## PtIn2GeO6 [R3], +1.2% uniaxial strain along [0001]
r2SCAN+D3(BJ) results
mean atomic volume: 11.8 Å³/atom

## CaAl2Sb2 [R-3m]
N12 results
mean atomic volume: 27.3 Å³/atom

## RhZn13 [C2/m]
MACE-MPA-0 (machine-learned potential) results
mean atomic volume: 14.9 Å³/atom

## Nb2Ir3Ru3 [P-3m1]
DFT-LDA results
mean atomic volume: 14.4 Å³/atom